We ran hybrid DFT (HSE06) on monoclinic VTa7C4 (Pm, No. 6) and found that its enthalpy of formation is -0.73 eV per atom.
We ran DFT (PBEsol) on alpha-WLa2O6 (-0.75% biaxial strain in the (001) plane) and found that its hole effective mass mh* harmonically averaged over directions is 2.337 mₑ, its strain energy Es is 1.095 meV atom⁻¹ and its mean in-plane stress σ∥ (positive = tensile) is -1.589 GPa.
We ran rVV10 on ludlockite Fe4PbAs10O22 (-1% biaxial strain in the (001) plane) (remark: not the ground state) and found that its largest atomic spin magnetic moment is 3.920 Bohr magnetons, its strain energy Es is 0.599 meV atom⁻¹ and its mean in-plane stress σ∥ (positive = tensile) is -0.630 GPa.
We ran HISS on orthorhombic CuIrO4 (Cmmm, No. 65) (remark: doubtful) and found that its computed Eg is 0.25 eV.